First-principles data

At the ωB97M-V//PBE0-D3(BJ) level, the gas-phase reaction Ti(iBu)(OMe)3 → Ti(OMe)3 + iBu shows a bond dissociation enthalpy at 298 K of 218.0 kJ mol⁻¹, a ΔG_rxn at 298 K and 1 bar of 150 kJ mol⁻¹, a ΔG_rxn at 500 K and 1 bar of 101 kJ mol⁻¹ and a ΔG_rxn at 700 K and 1 bar of 53 kJ mol⁻¹.
At the r²SCAN-D4//PBE0-D3(BJ) level, the gas-phase reaction Sc(NiPr2)3 → Sc(NiPr2)2 + NiPr2 (remark: not checked against measurements) shows a bond dissociation enthalpy at 298 K of 350.7 kJ mol⁻¹.
At the ωB97M-V//PBE0-D3(BJ) level, the gas-phase reaction Co(guan)2 → Co(guan) + guan (guan: N,N'-diisopropyl-2-dimethylamidoguanidinato) (remark: not checked against measurements; a ground state's spin is unsure) shows a bond dissociation enthalpy at 298 K of 413.1 kJ mol⁻¹, a ΔG_rxn at 298 K and 1 bar of 347 kJ mol⁻¹, a ΔG_rxn at 500 K and 1 bar of 299 kJ mol⁻¹ and a ΔG_rxn at 700 K and 1 bar of 252 kJ mol⁻¹.
At the CCSD(T)//PBE0-D3(BJ) level, the gas-phase reaction GeF4(PMe3) → GeF4 + PMe3 (remark: not checked against measurements) shows a bond dissociation enthalpy at 298 K of 66.2 kJ mol⁻¹.
According to ωB97M(2)//PBE0-D3(BJ), the gas-phase reaction LaCp2(OH) → LaCp2 + OH (remark: not checked against measurements) has a bond dissociation enthalpy at 298 K of 517.7 kJ mol⁻¹.
According to ωB97M-V//PBE0-D3(BJ), the gas-phase reaction BiCl2(OEt) → BiCl2 + OEt (remark: not checked against measurements) has a bond dissociation enthalpy at 298 K of 246.5 kJ mol⁻¹, a ΔG_rxn at 298 K and 1 bar of 191 kJ mol⁻¹, a ΔG_rxn at 500 K and 1 bar of 152 kJ mol⁻¹ and a ΔG_rxn at 700 K and 1 bar of 112 kJ mol⁻¹.
According to CCSD(T)//PBE0-D3(BJ), the gas-phase reaction ZnMe(OMe) → Zn(OMe) + Me (remark: the same calculation in ωB97M-V missed its lab check) has a bond dissociation enthalpy at 298 K of 325.5 kJ mol⁻¹.
At the PBE0-D3(BJ) level, the gas-phase reaction ZrCl2(OiPr)2 → ZrCl2(OiPr) + OiPr (remark: not checked against measurements) shows a bond dissociation enthalpy at 298 K of 473.9 kJ mol⁻¹ and an entropy change of the reaction at 298 K and 1 bar of 195 J/(mol K).
According to r²SCAN-D4//PBE0-D3(BJ), the gas-phase reaction SnF3Cl → SnF3 + Cl has a bond dissociation enthalpy at 298 K of 343.0 kJ mol⁻¹.
At the ωB97M(2)//PBE0-D3(BJ) level, the gas-phase reaction ZrF3Cl → ZrF2Cl + F (remark: not checked against measurements) shows a bond dissociation enthalpy at 298 K of 641.2 kJ mol⁻¹.
According to ωB97M(2)//PBE0-D3(BJ), the gas-phase reaction BCl3(NH2Me) → BCl3 + MeNH2 (remark: this method missed its lab check) has a bond dissociation enthalpy at 298 K of 128.5 kJ mol⁻¹.
At the ωB97M-V//PBE0-D3(BJ) level, the gas-phase reaction ZnMe(NHEt) → ZnMe + NHEt (remark: not checked against measurements) shows a bond dissociation enthalpy at 298 K of 319.9 kJ mol⁻¹, a ΔG_rxn at 298 K and 1 bar of 275 kJ mol⁻¹, a ΔG_rxn at 500 K and 1 bar of 242 kJ mol⁻¹ and a ΔG_rxn at 700 K and 1 bar of 209 kJ mol⁻¹.
According to CCSD(T)//PBE0-D3(BJ), the gas-phase reaction V(SH)4 → V(SH)3 + SH (remark: not checked against measurements; a large T1 diagnostic) has a bond dissociation enthalpy at 298 K of 267.1 kJ mol⁻¹.
At the CCSD(T)//PBE0-D3(BJ) level, the gas-phase reaction In(nBu)Cl2 → InCl2 + nBu (remark: not checked against measurements) shows a bond dissociation enthalpy at 298 K of 256.2 kJ mol⁻¹.
According to PBE0-D3(BJ), the gas-phase reaction ScCp2(NEtMe) → ScCp2 + NEtMe (remark: not checked against measurements) has a bond dissociation enthalpy at 298 K of 294.5 kJ mol⁻¹ and an entropy change of the reaction at 298 K and 1 bar of 219 J/(mol K).
According to ωB97M-V//PBE0-D3(BJ), the gas-phase reaction SnEt3 → SnEt2 + Et has a bond dissociation enthalpy at 298 K of 153.5 kJ mol⁻¹, a ΔG_rxn at 298 K and 1 bar of 100 kJ mol⁻¹, a ΔG_rxn at 500 K and 1 bar of 62 kJ mol⁻¹ and a ΔG_rxn at 700 K and 1 bar of 24 kJ mol⁻¹.
According to ωB97M-V//PBE0-D3(BJ), the gas-phase reaction LaCl2(NHtBu) → LaCl2 + NHtBu (remark: not checked against measurements) has a bond dissociation enthalpy at 298 K of 402.8 kJ mol⁻¹, a ΔG_rxn at 298 K and 1 bar of 352 kJ mol⁻¹, a ΔG_rxn at 500 K and 1 bar of 314 kJ mol⁻¹ and a ΔG_rxn at 700 K and 1 bar of 275 kJ mol⁻¹.
According to ωB97M(2)//PBE0-D3(BJ), the gas-phase reaction Ta(OtBu)5 → Ta(OtBu)4 + OtBu (remark: not checked against measurements) has a bond dissociation enthalpy at 298 K of 427.5 kJ mol⁻¹.
At the PBE0-D3(BJ) level, the gas-phase reaction InMe2(GeH3) → InMe2 + GeH3 (remark: not checked against measurements) shows a bond dissociation enthalpy at 298 K of 249.7 kJ mol⁻¹ and an entropy change of the reaction at 298 K and 1 bar of 135 J/(mol K).
At the CCSD(T)//PBE0-D3(BJ) level, the gas-phase reaction AsPhCl2 → AsCl2 + Ph (remark: not checked against measurements) shows a bond dissociation enthalpy at 298 K of 304.2 kJ mol⁻¹.
At the ωB97M(2)//PBE0-D3(BJ) level, the gas-phase reaction Zr(SiH3)Cl3 → ZrCl3 + SiH3 (remark: not checked against measurements) shows a bond dissociation enthalpy at 298 K of 227.1 kJ mol⁻¹.
According to ωB97M(2)//PBE0-D3(BJ), the gas-phase reaction VEtCl3 → VCl3 + Et has a bond dissociation enthalpy at 298 K of 185.1 kJ mol⁻¹.
At the CCSD(T)//PBE0-D3(BJ) level, the gas-phase reaction MgCp2(NH2Me) → MgCp2 + MeNH2 (remark: not checked against measurements) shows a bond dissociation enthalpy at 298 K of 44.2 kJ mol⁻¹.
According to r²SCAN-D4//PBE0-D3(BJ), the gas-phase reaction Mg(SiMe3)Cl → MgCl + SiMe3 (remark: not checked against measurements) has a bond dissociation enthalpy at 298 K of 211.8 kJ mol⁻¹.